First-principles data

surface step SiHCl3(ads) → SiHCl2(ads) + Cl(ads) on CsCl-structured RuSi(110) with mixed Ru/Si termination by harmonic transition-state theory on rev-vdW-DF2 (remark: this method missed its lab check on barriers; it probably has a faster way to split; DFT didn't follow the whole path) => log10 of the forward rate constant in s⁻¹ (200 °C) 5.8, log10 of the forward rate constant in s⁻¹ (300 °C) 6.9, log10 of the forward rate constant in s⁻¹ (400 °C) 7.7, log10 of the backward rate constant in s⁻¹ (300 °C, per site at unit coverages) -2.4, log10 of the reaction probability per collision from the gas (300 °C) -6.1
an adatom of O on free-standing monolayer GeS (puckered) by HSE (remark: one charge is never the lowest in HSE06 (negative U); an unsure charge correction; such values missed their lab check) => transition level above valence band (-1/-2) 1.88 eV, transition level below conduction band (-1/-2) 0.58 eV, transition level relative to the vacuum level (-1/-2) -3.72 eV